Calculated properties

Within ωB97M-V/C-PCM//B3LYP-D4, oxidation of the Ge-Ge bond of cluster-model germanium, GeH2(OH)-GeH3, by H2O2 with added HF in water (3 further explicit waters, etchant at 1 mol/L, its parts already together, multistep oxidation) (remark: this method missed its lab check; the change with temperature is unreliable; probably too high, as this functional overestimates saddles with a long O-O bond; ωB97M-V's barriers for Ge and SiGe are far above those from measured etch rates) is found to have a log10 of the reaction rate per bond in 1/s from the Eyring equation at 80 °C with the preassociated etchant complex at 1 M of -6.6.
A Ga atom (neighbours O at 1.82, 1.84, 1.88 and 1.88 Å; nearest metal In at 3.26 Å; 2.66 Å from the defect) at interstitial H (charge +1; as a hydroxyl; nearest metals Ga at 2.3 Å, Zn at 2.5 Å, Ga at 2.7 Å, In at 2.7 Å and Ga at 3.0 Å) in amorphous In-Ga-Zn oxide (In:Ga:Zn = 3:2:1) was studied in LAK on r2SCAN geometries (remark: such values missed their lab check; a learned potential made the glass), where its NQCC C_Q for Ga-71 equals 16.0 MHz and its quadrupolar asymmetry parameter ηQ equals 0.61.